{"compound": "SiO2 (amorphous, surface OH: 4.1 nm⁻²)", "system": "band of the symmetric Si-O stretch of OH bonded to Si (one mode per cell) at the reacting site before the step O-H* + (O)2Hf(NEtMe)2* → (O)3Hf(NEtMe)* + HNEtMe (earlier: Hf(NEtMe)4 binds at O-H and loses NEtMe as HNEtMe, then the grafted group loses NEtMe as HNEtMe to another O-H), 1.5 nm² cell", "method": "GGA-PBEsol", "remark": "not checked against measurements; one small patch, and a learned potential made the glass; rough, from few k-points", "in-plane infrared intensity I_x + I_y per cell [km/mol]": 63}